3C-silicon carbide, Hf-for-C substitution, charge +2, Hf relaxed off the site, like an interstitial beside a vacancy, no free-carrier scattering, 1e20 defects/cm³
functional: HSE06 (partly with r2SCAN force constants) + T-matrix and Boltzmann transport
remark: the same calculation in r2SCAN missed its lab check on dopants that give free carriers; the defect's scattering is probably a little low; from a small supercell, whose images affect the defect strongly
mode-averaged phonon-defect scattering rate at 2 THz with only the interatomic force constants (IFCs) perturbed: 0.56 ns⁻¹
mode-averaged phonon-defect scattering rate at 3 THz with only the interatomic force constants (IFCs) perturbed: 3.4 ns⁻¹
mode-averaged phonon-defect scattering rate at 4 THz with only the interatomic force constants (IFCs) perturbed: 15 ns⁻¹
mode-averaged phonon-defect scattering rate at 6 THz with only the interatomic force constants (IFCs) perturbed: 270 ns⁻¹
mode-averaged phonon-defect scattering rate at 8 THz with only the interatomic force constants (IFCs) perturbed: 230 ns⁻¹
mode-averaged phonon-defect scattering rate at 12 THz with only the interatomic force constants (IFCs) perturbed: 220 ns⁻¹